{"compound": "Ti2TaMoC3", "space_group": "P-1, #2", "system": "P-1 order with 80% unlike pairs", "method": "r²SCAN", "lattice constant a [Å]": 5.328, "b-axis length [Å]": 6.151, "cell length c [Å]": 6.155, "density ρ [g/cc]": 8.248, "avg. NN distance rNN [Å]": 2.106}
{"compound": "Pb4SSe2Te", "space_group": "F222", "system": "-1.5% biaxial strain in the (110) plane", "method": "HSE06", "calculated minimum direct energy gap [eV]": 0.457, "E_strained − E_unstrained [meV/atom]": 4.185, "mean in-plane stress σ∥ (positive = tensile) [GPa]": -1.507}
{"compound": "K4ThSe4", "space_group": "C2/m, #12", "method": "mBEEF", "remark": "doubtful", "reciprocal of the direction-averaged inverse hole effective mass [m_0]": 1.753}
{"compound": "YbAu3B2", "space_group": "P6/mmm, #191", "system": "on the lattice of YbRh3B2", "method": "r²SCAN", "remark": "doubtful: two programs disagree under PBEsol", "density of electronic states g(E) within roughly 0.2 eV on either side of the Fermi level [states/eV per atom]": 0.335}